DFT results

| crystal | system | method | remark | result |
|---|---|---|---|---|
| Mo self-diffusion along the coincidence interface of Mo(110) with Si-terminated 3C-SiC(111) | coincidence-site match of 6:5 surface cells, θ = 19.5°, SiC strain 2.3%, 0.2% | r2SCAN | this method missed its lab check; an idealized interface | vacancy migration barrier along [-111] (Mo vacancy) 1.57 eV; vacancy migration barrier along [1-12] (Mo vacancy) 1.99 eV; E_m of the Mo self-interstitial along [-111] 0.42 eV; E_m of the Mo self-interstitial along [1-12] 0.57 eV |
| Mo self-diffusion along the Σ3 (110) twist grain boundary in bcc Mo | - | r2SCAN | this method missed its lab check | vacancy migration barrier along [1-12] (Mo vacancy) 1.16 eV; vacancy migration barrier along [1-1-1] (Mo vacancy) 0.96 eV; E_m of the Mo self-interstitial along [1-12] 0.23 eV; E_m of the Mo self-interstitial along [1-1-1] 0.21 eV |